LDA gives hexagonal tungstic oxide (P6/mmm) (at 3 GPa) an electron effective mass m* of 0.24 m0. When WO3 (P21/c) at ambient pressure is measured, the electron mass is 0.9 m_e (298 K, approximate value). PBEsol predicts that YAl7N8 (P4/mmm) (remark: doubtful: the gap is so narrow that the bands may be inverted) has a m_h* (harmonic average over directions) of 0.614 m0. r2SCAN predicts that TiInN2 (P4/mmm) has a Debye temperature from elastic constants of 596.1 K. PBE predicts that CoZrP2 (P4/nmm) (+1% uniaxial strain along [001]) (remark: without LO-TO splitting) has a highest phonon wavenumber at q = 0 (without LO–TO splitting) of 381 cm-1. LDA predicts that WMo3Te8 (Pmm2) (+0.8% biaxial strain in the (010) plane) (remark: doubtful) has an electron effective mass m* of 0.52 m0. PBE predicts that TaNbCN (Pmm2) (-2% uniaxial strain along [010]) has a cell parameter a of 3.015 Å, a b-axis length of 5.632 Å, a c-axis length of 5.224 Å, a crystal density of 11.23 g/cm³, an average distance from each atom to its closest neighbor of 2.219 Å and a smallest first-neighbour distance of nitrogen of 2.203 Å. PBE gives Cd4Hg2SSe5 (P3m1) a lowest ω_opt(Γ) (< 0 if imaginary) of 18.76 cm-1. HSE06@PBE predicts that KLaZr2O6 (I-42m) (-3.6% biaxial strain in the (001) plane, other dimensions held) (remark: doubtful: the pseudopotential, basis or grid may have caused an error) has a computed band gap of 6.00 eV. SevenNet-l3i5 (machine-learned potential) gives TiYAl2O6 (R32) a cell volume per atom of 9.9 A^3/atom. GFN1-xTB (tight binding) gives Mo4S7Se (Cm) (remark: doubtful: it relaxed to a cell whose proportions differ from the given one's by over 8%) a cell volume per atom of 18.2 A^3/atom. LDA predicts that InAlO3 (R-3c) has an E_f of -2.68 eV/atom. EAM (force field) gives TiWAl6 (P4/mmm) (remark: doubtful: it relaxed to a cell whose proportions differ from the given one's by over 8%) a Voigt–Reuss–Hill shear modulus of 25.19 GPa, an E_VRH of 68.61 GPa, a C11 of 107.7 GPa, a C12 of 75.26 GPa, a C13 of 69.79 GPa and a C33 of 100.4 GPa. PBE gives 6H-carborundum (+2% biaxial strain in the (10-10) plane, other dimensions held) a m_h* (harmonic average over directions) of 0.625 m0, an E_strain of 13.70 meV/atom and a mean in-plane normal stress in the tension-positive convention of 10.30 GPa. In the lab, unstrained SiC (6H, P63mc) shows a hole mass of 1 m_e (single overall value). PBE+D3(BJ) predicts that sinoite (disilicon dinitride oxide) (-1% biaxial strain in the (100) plane) has an E_strain of 1.924 meV/atom and a mean in-plane normal stress in the tension-positive convention of -2.569 GPa. PET-OMAD-S (machine-learned potential) gives Pb2ZrHfO6 (R3m) (+1.6% uniaxial strain along [0001]) a cell volume per atom of 14.4 A^3/atom. PBE+D3(BJ) predicts that tsumoite (bismuth monotelluride) (-1.6% biaxial strain in the (0001) plane) has a perpendicular strain ε_⊥ along the (0001) normal of 1.802 %. HSE06@PBE gives Ca3PCl3 perovskite a computed band gap of 2.86 eV. rev-vdW-DF2 predicts that Nb2Zr2TiN5 (R-3m) (on the lattice of Hf2Zr2TiN5) has a computed band gap of 0.00 eV. PBE gives TaSiC2 (P3m1) (P3m1 order with 12% unlike pairs) a DOS near E_F (about ±0.4 eV) of 0.237 states/eV per atom and an E − E(P3m1 order, 25% unlike pairs) of -46.49 meV/atom. EAM (force field) gives CoCu (P-6m2) (remark: without LO-TO splitting) a highest phonon wavenumber at q = 0 (without LO–TO splitting) of 294 cm-1. rSCAN gives a sheet of MoWS4 an E_vac − E_VBM of 6.09 eV. AM05 predicts that gallium monophosphide (GaP) (P6_3/mmc) (remark: doubtful: it includes the strain energy of another functional's geometry) has an energy relative to the R-3m phase of 264.7 meV/atom. rev-vdW-DF2 predicts that Re (Fm-3m) has a DOS near E_F (about ±0.2 eV) of 0.877 states/eV per atom and an average Fermi velocity of 7.238 10⁵ m/s. PBEsol predicts that NiAs-type CrTe (P63/mmc) (-3% biaxial strain in the (0001) plane) has a DOS near E_F (about ±0.2 eV) of 0.736 states/eV per atom, an average Fermi velocity of 3.610 10⁵ m/s, a spin polarization near the Fermi level of 26.27 %, a maximum local spin moment of 2.915 Bohr magnetons, an E_strain of 13.74 meV/atom and a mean in-plane normal stress in the tension-positive convention of -3.263 GPa. As measured, unstrained CrTe (NiAs type, P63/mmc) has an ordered moment of 2.45 μB (for Cr). PBEsol predicts that SrAuMnAs2 (I-4m2) (+5.4% shear strain between [001] and [100]) has a DOS near E_F (about ±0.2 eV) of 0.272 states/eV per atom, a spin polarization near the Fermi level of 47.67 %, a maximum local spin moment of 3.673 Bohr magnetons, an E_strain of 2.585 meV/atom and a shearing stress (τ) of 0.798 GPa. r2SCAN gives Au3CuSn4 (Pmma) (+1% uniaxial strain along [001]) a computed band gap of 0.00 eV. PBEsol predicts that ScLuS3 (R-3c) (remark: doubtful) has an electron effective mass m* of 0.78 m0. LDA gives alpha-SnO (P4/nmm) a DOS near E_F (about ±0.2 eV) of 0.073 states/eV per atom. PBE gives LuSiGeNbO8 (I-4m2) a cell volume per atom of 11.6 A^3/atom. PBEsol gives CrFeB8 (P2/m) a cell parameter a of 4.577 Å, a b-axis length of 2.921 Å, a c-axis length of 5.346 Å, a crystal density of 4.515 g/cm³, an average distance from each atom to its closest neighbor of 1.772 Å and a lattice angle β of the conventional cell of 90.31 °. PBEsol predicts that Nb4SbAsN2 (Pc) has a DOS near E_F (about ±0.4 eV) of 0.512 states/eV per atom. MS2 predicts that Au2CuIn (P4/mmm) (+3% biaxial strain in the (001) plane) has a DOS near E_F (about ±0.2 eV) of 0.290 states/eV per atom and an average Fermi velocity of 11.70 10⁵ m/s.